{"formula": "(100) tetragonal AgCo3 surface", "sg": "I4/mmm", "case": "5.5 Å thick film", "xc": "r²SCAN", "density of states within about 0.2 eV of the Fermi level [states/eV per atom]": 0.766, "spin polarisation near the Fermi level [%]": -60.13, "largest spin moment on one atom [μB]": 2.055}
{"formula": "rhombohedral InSb3Te6", "sg": "R3m", "case": "I_{Te} (site 2 of 6), 1/24 substitution", "xc": "r²SCAN", "remark": "doubtful", "density of states within about 0.4 eV of the Fermi level [states/eV per atom]": 0.175}
{"formula": "hexagonal Al3Sc5N8", "sg": "P-6m2", "case": "V_{N}^× (site 4 of 5), 48-atom simulation cell, with respect to the elemental phases", "xc": "DFT-LDA", "remark": "doubtful: it includes the strain energy of another functional's geometry", "defect formation energy [eV]": 4.04}
{"formula": "(100) tetragonal WNbO4 surface", "sg": "P-42_1m", "case": "4.9 Å thick film", "xc": "GGA-PBEsol", "work function [eV]": 4.61}